Simulation summary

crystal & space group & theory & remark & net magnetic moment μ [μ_B/atom] \\
\hline
BaLaMgScTe5 & Cmc21 & DFT-r2SCAN & - & 0.00 \\
RaBa$_{2}$Mn$_{2}$O$_{8}$ & R$\bar{3}$m, rhombohedral & DFT-r2SCAN & - & 0.00 \\
Li$_{2}$MnTeO$_{6}$ & R3, rhombohedral & r2SCAN+U & - & 0.00 \\
YMoSbO$_{6}$ & P$\bar{4}$2$_{1}$m, tetragonal & r2SCAN+rVV10 & - & 0.00 \\
NiFe$_{2}$VO$_{6}$ & C2, monoclinic & DFT-r2SCAN & - & 0.00 \\
LiMg$_{5}$Mn$_{2}$Se$_{8}$ & I$\bar{4}$m2, tetragonal & DFT-r2SCAN & - & 0.56 \\
CeOs$_{3}$B$_{2}$ & P6/mmm, hexagonal & DFT-r2SCAN & - & 0.00 \\
Pt$_{2}$HfGe & P6$_{3}$/mmc, hexagonal & DFT-r2SCAN & - & 0.00 \\
CsCr3As3 & P21/m & DFT-r2SCAN & - & 0.34 \\
vacancy-ordered double perovskite Rb2PdBr6 & Fm-3m & DFT-r2SCAN & - & 0.00 \\
ThHfN$_{2}$ & R$\bar{3}$m, rhombohedral & DFT-r2SCAN & - & 0.00 \\
B$_{4}$O$_{5}$S & C2, monoclinic & DFT-PBE & - & 0.00 \\
beta″-MgAl$_{3}$ & - & DFT-r2SCAN & - & 0.00 \\
TlPt$_{2}$Se$_{3}$ & P$\bar{3}$m1, trigonal & DFT-PBE & - & 0.00 \\
Ba$_{3}$Gd$_{2}$WO$_{9}$ & P$\bar{3}$m1, trigonal & r2SCAN+U & the magnetic order is undecided & 0.93 \\
Ti2FeB2 & Cmmm & DFT-r2SCAN & - & 0.00 \\
Os2MnSi & Fm-3m & DFT-r2SCAN & - & 0.00 \\
orthorhombic KNbO$_{3}$ & - & r2SCAN+rVV10 & - & 0.00 \\
BiNiReO$_{6}$ & P2$_{1}$, monoclinic & DFT-r2SCAN & - & 0.00 \\
Cu$_{3}$BrCl$_{2}$ & Imm2, orthorhombic & r2SCAN+rVV10 & - & 0.00 \\
LuIr$_{2}$Ge$_{2}$ & P4/nmm, tetragonal & DFT-PBE & - & 0.00 \\
YMgFe$_{2}$Co$_{2}$ & Imm2, orthorhombic & DFT-r2SCAN & - & 1.21 \\
Cd$_{2}$GeO$_{4}$ & I$\bar{4}$2d, tetragonal & DFT-r2SCAN & - & 0.00 \\
HfFeH$_{6}$ & F$\bar{4}$3m, cubic & DFT-r2SCAN & - & 0.00 \\
CsReF$_{8}$ & P422, tetragonal & DFT-PBE & - & 0.00 \\
BaTiS$_{3}$ & Cc, monoclinic & r2SCAN+rVV10 & - & 0.00 \\
ZnNi2TeO6 & R3 & DFT-r2SCAN & - & 0.00 \\
LuOI & P4/nmm, tetragonal & r2SCAN+D3 & - & 0.00 \\
SrRhP & P63/mmc & r2SCAN+rVV10 & - & 0.00 \\
Li2NbSe2Br & P-6m2 & HSE06+D3 & - & 0.00 \\
Cs$_{8}$Co$_{2}$S$_{5}$Br$_{3}$ & Cm, monoclinic & DFT-r2SCAN & the magnetic order is undecided & 0.00 \\
EuBr$_{3}$ & Cmcm, orthorhombic & DFT-r2SCAN & - & 1.50 \\